r2SCAN gives Pb on Zn's site in zinc-blende ZnSe (space group F-43m) (charge +2) (remark: such values missed their lab check, which had only other elements) an initial-state contribution to the Se 3d XPS binding-energy shift from the pristine crystal, averaged over 4 atoms 2.7 Å from the defect centre of 1.40 eV and an initial-state contribution to the Zn 2p XPS binding-energy shift from the pristine crystal, averaged over 11 atoms 4.1 Å from the defect centre of 0.75 eV.